Crystal; Symmetry; Case; experimental value; Theory; Result
tetragonal YCuAgSi2; No. 119; -; -; r²SCAN; "ωp 4.58 eV; root-mean-square Fermi velocity 8.39 ×10⁵ m/s; bulk resistivity × electron mean free path 20.2 ×10⁻¹⁶ Ω m²; minimum plasma energy ħω_p 4.27 eV; largest intraband plasma frequency 4.73 eV; best-axis ρλ 20.2 ×10⁻¹⁶ Ω m²"
triclinic Pd2Au13; No. 2; -; -; r²SCAN; "ωp 7.00 eV; root-mean-square Fermi velocity 10.5 ×10⁵ m/s; bulk resistivity × electron mean free path 11.1 ×10⁻¹⁶ Ω m²; minimum plasma energy ħω_p 6.47 eV; largest intraband plasma frequency 7.47 eV; best-axis ρλ 10.1 ×10⁻¹⁶ Ω m²"
orthorhombic Ta3V; No. 63; -; -; r²SCAN; "average net Bader charge per Ta atom -0.13 e; average net Bader charge per V atom 0.38 e"
orthorhombic SrNi2Cu3; No. 63; -; -; r²SCAN; "Vzz at the Sr nucleus -6.35 ×10²¹ V/m²; ηQ(Sr) 0.21; absolute value of eQV_zz/h at the strontium nucleus 46.8 MHz; highest Sr NQR frequency 7.77 MHz; Vzz at the Ni nucleus -0.50 ×10²¹ V/m²; ηQ(Ni) 0.53"
tetragonal Sc3Os2Al; No. 123; -; -; r²SCAN; "Sc 3d partial density of states at the Fermi level per eV per Sc atom 0.44; Os 5d partial density of states at the Fermi level per eV per Os atom 0.23; Al 3p partial density of states at the Fermi level per eV per Al atom 0.32"
cubic perovskite TlCoF3; -; -; Néel temperature 94 K; r²SCAN+U; "Néel temperature 110 K; T_ord (mean field) 154 K; Weiss temperature -167 K; energy width of the spin-wave spectrum 26 meV; maximum magnon velocity 9.6 km s⁻¹"
orthorhombic V5Rh6Ge; No. 71; -; -; r²SCAN; DOS at the Fermi level 0.34 per eV per atom
orthorhombic Ba2InSnTe5; No. 36; -; -; r²SCAN+rVV10; ρλ figure of merit along the worst transport axis 646 ×10⁻¹⁶ Ω m²
AuSn5Se4; I4/mmm; -; -; r²SCAN+rVV10; "interband contribution to ε2 at 3 eV 18; interband contribution to ε2 at 5 eV 4.4"
orthorhombic Ag6In5Ga; No. 71; -; -; r²SCAN; "450 nm reflectance 79 %; 550 nm reflectance 71 %; 633 nm reflectance 77 %; 650 nm reflectance 78 %"
tetragonal TbSF; No. 129; -; -; r²SCAN; "electron effective mass in the ab plane 0.30 mₑ; electron effective mass along the c axis 0.92 mₑ"
monoclinic BaPt2AlSn; No. 11; -; -; r²SCAN; "average net Bader charge per Ba atom 1.29 e; average net Bader charge per Pt atom -1.73 e; average net Bader charge per Al atom 1.66 e; average net Bader charge per Sn atom 0.51 e"
Ba3Sn4; P42/mnm; -; -; r²SCAN; V/N 37.9 Å^3/atom
monoclinic Sr2HgO2At2; No. 12; -; -; r²SCAN shifted to the HSE06 gap+SOC; "refractive index extrapolated to infinite wavelength 2.22; optical dielectric constant 4.94; 589 nm refractive index 2.35; double refraction at long wavelengths 0.096; birefringence at a wavelength of 589 nm 0.127; direct absorption edge (α = 1 μm⁻¹) 2.77 eV"
monoclinic Na2Ag2MnCl6; No. 12; -; -; r²SCAN+U+rVV10; "average net Bader charge per Na atom 0.88 e; average net Bader charge per Ag atom 0.62 e; average net Bader charge per Mn atom 1.45 e; average net Bader charge per Cl atom -0.74 e"
rhombohedral Pa2Os3Si; No. 166; -; -; r²SCAN; heat of formation -0.56 eV/atom
monoclinic Rb2TbYS4; No. 10; -; -; r²SCAN+rVV10; heat of formation -2.18 eV/atom
rhombohedral ordered Ba0.75Sr0.25Al2; No. 160; -; -; r²SCAN; "average net Bader charge per Ba atom 0.97 e; average net Bader charge per Sr atom 1.24 e; average net Bader charge per Al atom -0.52 e"
hexagonal Sc3RhIn3Sn2; No. 189; 119Sn Mössbauer spectroscopy; -; r²SCAN; "tin isomer shift referenced to SnO2 or CaSnO3 1.75 mm/s; quadrupole splitting (QS) at the Sn site 0.93 mm/s; Vzz at the Sn nucleus -11.3 ×10²¹ V/m²; ηQ(Sn) 0.00"
Tl2BaS2; R-3m; -; -; r²SCAN+rVV10; energy separation ΔE to the next valence band 1.23 eV
trigonal Y2IrPd3In2; No. 156; -; -; r²SCAN; "bare conduction-electron plasma energy Ep 4.31 eV; minimum unscreened ħω_p over polarizations 3.54 eV; lowest-energy plasmon 12.06 eV; Q_LSP (−ε′/ε″) at 633 nm 0.39; solar absorptance αs (opaque) 38 %; daylight transmittance of a 10 nm film 33 %"
tetragonal Ti4Fe5Al; No. 123; -; -; r²SCAN; compression modulus 205 GPa
orthorhombic BaW3O9; No. 51; -; -; r²SCAN+U; V/N 14.1 Å^3/atom
C21H12; R3c; -; -; r²SCAN+rVV10; "shear modulus μ 6.2 GPa; Young's modulus E 16.0 GPa; Poisson's coefficient ν 0.29; ρ 1.51 g/cm3; bulk modulus of elasticity 12.6 GPa; universal anisotropy index (5G_V/GR + KV/KR − 6) 2.3"
orthorhombic Ni3Rh2Pt3; No. 71; -; -; r²SCAN; magnetization M 0.71 μB/atom
orthorhombic La4MnSn8; No. 25; 119Sn Mössbauer spectroscopy; -; r²SCAN; mean isomer shift δ with respect to CaSnO3 or SnO2 2.15 mm/s
Ca3YAl8; P3m1; -; -; r²SCAN; "ωp 4.15 eV; root-mean-square Fermi velocity 5.39 ×10⁵ m/s; bulk resistivity × electron mean free path 16.5 ×10⁻¹⁶ Ω m²; minimum plasma energy ħω_p 4.07 eV; largest intraband plasma frequency 4.31 eV; best-axis ρλ 15.1 ×10⁻¹⁶ Ω m²"
Sr2UZrO6; P21/c; -; -; r²SCAN+U; "absolute value of eQV_zz/h at the zirconium nucleus 7.64 MHz; highest Zr NQR frequency 2.21 MHz"
AlSiAsSe; P3m1; -; -; HSE06; "theoretical direct gap Eg^dir 2.25 eV; theoretical electronic band gap Eg with SOC included 1.50 eV"
cubic AuBi2; No. 205; -; -; r²SCAN+rVV10; V/N 27.8 Å^3/atom
tetragonal ordered Mg0.5Zn0.5Ag; No. 119; -; -; r²SCAN; "Vzz at the Mg nucleus 0.52 ×10²¹ V/m²; ηQ(Mg) 0.00; absolute value of eQV_zz/h at the magnesium nucleus 2.50 MHz; highest Mg NQR frequency 0.750 MHz; Vzz at the Zn nucleus -0.33 ×10²¹ V/m²; ηQ(Zn) 0.00"
tetragonal ZrZnGe; No. 129; -; -; r²SCAN; "Ge 4p PDOS per atom integrated over occupied states 3.4; occupied Ge 4p band centre relative to EF -3.85 eV"